First-principles data

Be₄Cd₂Se₃S₃ [P1] by DFT (PBEsol) => directional harmonic mean hole mass ⟨1/mh*⟩⁻¹ 0.426 m_0
MgTaCo6 [P4/mmm] by PBEsol+SOC => average DOS within approximately ±0.2 eV of the Fermi level 1.284 states/eV per atom, max. atomic spin moment ms 1.577 Bohr magnetons, largest orbital moment magnitude on any atom 0.131 Bohr magnetons
RuFeCa₃S₈ [R3m] by DFT-LDA => total magnetic moment per atom 0.28 Bohr magnetons per atom
AlPO₂Se₂ [P1] by r2SCAN meta-GGA => directional harmonic mean hole mass ⟨1/mh*⟩⁻¹ 1.142 m_0, GH 18.56 GPa, modulus of elasticity (Hill average) 44.93 GPa, Voigt-Reuss-Hill Poisson ratio ν_VRH 0.210, polycrystalline longitudinal sound velocity 3.971 km s⁻¹
InAu₄Sb₃ [Cmmm], +1.5% biaxial strain in the (010) plane by r2SCAN meta-GGA => mean atomic volume 23.5 A^3/atom
ScS₂ [C2/m] by revM11 => calculated smallest valence-to-conduction band gap at the same k-point 7.663 eV
AgTiSnS4 [Imma], +1% uniaxial strain along [001] by r2SCAN meta-GGA => longest Ag bond length in the first coordination shell 2.526 Å, average strain perpendicular to the loading direction -0.411 %
Ga2O3 [Pnma], +2.25% uniaxial strain along [100], other dimensions held by r2SCAN+D3(BJ) => mean nearest-neighbor separation 1.877 Å, shortest Ga–neighbor distance in the first coordination shell 1.854 Å, longest Ga bond length in the first coordination shell 1.988 Å
CoFe₃Si₄ [R3] by MACE-MPA-0 (machine-learned potential) => bulk modulus K 206 GPa
PbPtO3 [Cmcm], on the lattice of BaPtO3 by MACE-MPA-0 (machine-learned potential) => bulk modulus K 66 GPa
GeTeF₆ [R3̄], at 5 GPa by r2SCAN meta-GGA => me* 0.83 m_0
Al₃NiRu₂ [P4/mmm], +0.8% uniaxial strain along [001] by DFT (PBEsol) => average DOS within approximately ±0.2 eV of the Fermi level 0.560 states/eV per atom, strain energy Es 0.502 meV/atom, longitudinal stress in uniaxial tension (+) or compression (−) 1.998 GPa
RhLiNa₂H₆ [P3̄m1] by r2SCANh => calculated smallest valence-to-conduction band gap at the same k-point 4.248 eV
CuTa₄ [I4/m] by PET-OMat-S (machine-learned potential) => GH 43.90 GPa, modulus of elasticity (Hill average) 121.7 GPa, elastic stiffness c11 225.8 GPa, elastic stiffness c12 146.8 GPa, elastic stiffness c13 159.9 GPa, elastic stiffness c33 217.2 GPa
Ni₃Ru [Pm3̄m] by WC => lowest optical phonon frequency at Γ (imaginary shown as negative) 175.3 cm^-1
GeSe2 [P3121] by r2SCAN meta-GGA => calculated Eg 1.49 eV; vs experimental value: GeSe2 (amorphous): optical gap = 2.25 eV